With r²SCAN+rVV10, we obtain for GaN(10-10) with one NH2 on each top Ga and one H on each top N, after adsorption of 1.0 HF per nm² (0.99 nm² cell) a Q_Bader (mean) of added F bound to 1 Ga of -0.78 e and a mean F-Ga bond distance for added F coordinated to 1 Ga of 1.813 Å.

With r²SCAN+rVV10, we obtain for initially unpassivated gold (100) surface with chlorine adsorbed to an areal density of 8.9 atoms/nm² (1.34 nm² cell) (remark: a rebuilt layer, which a real surface needn't reach) a Q_Bader (mean) of added Cl bound to 2 Au of -0.35 e and a mean Cl-Au bond distance for added Cl coordinated to 2 Au of 2.454 Å.

Calculations on initially bare cubic TaN(100), after replacing 1.3 N per nm² by 2 O each (0.77 nm² cell) with r²SCAN+rVV10 (remark: a rebuilt layer, which a real surface needn't reach; r2SCAN+rVV10's magnetism here may be an artefact; the starting surface has a lower form) yield a Q_Bader (mean) of added O bound to 2 Ta of -1.20 e and a mean O-Ta bond distance for added O coordinated to 2 Ta of 1.910 Å.

With r²SCAN+rVV10, we obtain for tetragonal SrTiO3(001), SrO-ended, hydroxylated and restructured, bearing OH bridged between two Sr as well as lattice OH, with 1.7 HF nm⁻² adsorbed (1.21 nm² cell) a Q_Bader (mean) of added F bound to 2 Sr of -0.84 e and a mean F-Sr bond distance for added F coordinated to 2 Sr of 2.443 Å.

Calculations on initially unpassivated silver (100) surface with fluorine adsorbed to an areal density of 9.0 atoms/nm² (1.33 nm² cell) with r²SCAN+rVV10 yield a Q_Bader (mean) of added F bound to 4 Ag of -0.70 e and a mean F-Ag bond distance for added F coordinated to 4 Ag of 2.334 Å.

Calculations on initially unpassivated palladium (111) surface with fluorine adsorbed to an areal density of 30.5 atoms/nm² (0.79 nm² cell) with r²SCAN+rVV10 (remark: a rebuilt layer, which a real surface needn't reach; its electronic state is in doubt; r2SCAN+rVV10's magnetism here may be an artefact) yield a Q_Bader (mean) of added F bound to 2 Pd of -0.59 e and a mean F-Pd bond distance for added F coordinated to 2 Pd of 2.019 Å.